DFT results

GaTiTaO$_6$ [#102]
functional: r2SCAN meta-GGA
remark: signs depend on the cell's orientation
second harmonic generation (SHG) coefficient d$_{33}$: 3.68 pm/V
second harmonic generation (SHG) coefficient d$_{31}$: -3.14 pm/V

Bi$_3$W$_2$SbO$_{12}$ [#1]
functional: r2SCAN meta-GGA
remark: signs depend on the cell's orientation
second harmonic generation (SHG) coefficient d$_{31}$: 0.49 pm/V
second harmonic generation (SHG) coefficient d$_{12}$: 0.31 pm/V
second harmonic generation (SHG) coefficient d$_{32}$: 0.30 pm/V
second harmonic generation (SHG) coefficient d$_{14}$: 0.14 pm/V

CsHoSiS$_4$ [#19]
functional: r2SCAN meta-GGA
remark: signs depend on the cell's orientation
second harmonic generation (SHG) coefficient d$_{14}$: -0.71 pm/V

C$_{24}$H$_{20}$BRb [#121]
functional: r2SCAN meta-GGA
remark: signs depend on the cell's orientation
second harmonic generation (SHG) coefficient d$_{14}$: 0.51 pm/V

beta-Li$_3$VO$_4$
functional: r2SCAN meta-GGA
remark: signs depend on the cell's orientation
second harmonic generation (SHG) coefficient d$_{33}$: -2.17 pm/V
second harmonic generation (SHG) coefficient d$_{31}$: 1.61 pm/V
second harmonic generation (SHG) coefficient d$_{32}$: 1.46 pm/V

Ba2ZnGe2OS6 [P-421m]
functional: r2SCAN meta-GGA
remark: signs depend on the cell's orientation
second harmonic generation (SHG) coefficient d$_{14}$: -1.38 pm/V

BaSrW$_2$O$_8$ [#119]
functional: r2SCAN meta-GGA
remark: signs depend on the cell's orientation
second harmonic generation (SHG) coefficient d$_{31}$: 0.09 pm/V

BaSrY$_4$O$_8$ [#26]
functional: r2SCAN meta-GGA
remark: signs depend on the cell's orientation
second harmonic generation (SHG) coefficient d$_{33}$: 0.16 pm/V
second harmonic generation (SHG) coefficient d$_{32}$: -0.06 pm/V
second harmonic generation (SHG) coefficient d$_{31}$: -0.03 pm/V

AsOF [Cc]
functional: r2SCAN meta-GGA
remark: signs depend on the cell's orientation
second harmonic generation (SHG) coefficient d$_{11}$: 1.85 pm/V
second harmonic generation (SHG) coefficient d$_{32}$: -0.62 pm/V
second harmonic generation (SHG) coefficient d$_{12}$: -0.57 pm/V
second harmonic generation (SHG) coefficient d$_{13}$: 0.35 pm/V
second harmonic generation (SHG) coefficient d$_{31}$: -0.14 pm/V
second harmonic generation (SHG) coefficient d$_{33}$: -0.04 pm/V

Sr2Al2SiO7 [P21]
functional: r2SCAN meta-GGA
remark: signs depend on the cell's orientation
second harmonic generation (SHG) coefficient d$_{22}$: -0.28 pm/V
second harmonic generation (SHG) coefficient d$_{14}$: 0.16 pm/V
second harmonic generation (SHG) coefficient d$_{16}$: -0.14 pm/V
second harmonic generation (SHG) coefficient d$_{23}$: 0.11 pm/V

Zn$_2$Sn$_2$AsP$_3$ [#5]
functional: r2SCAN meta-GGA
remark: signs depend on the cell's orientation
second harmonic generation (SHG) coefficient d$_{16}$: 88.9 pm/V
second harmonic generation (SHG) coefficient d$_{23}$: -76.2 pm/V
second harmonic generation (SHG) coefficient d$_{14}$: -65.7 pm/V
second harmonic generation (SHG) coefficient d$_{22}$: 9.14 pm/V

Ba$_2$Si$_5$N$_8$ [#31]
functional: r2SCAN meta-GGA
remark: signs depend on the cell's orientation
second harmonic generation (SHG) coefficient d$_{31}$: -2.39 pm/V
second harmonic generation (SHG) coefficient d$_{32}$: -1.43 pm/V
second harmonic generation (SHG) coefficient d$_{33}$: -0.25 pm/V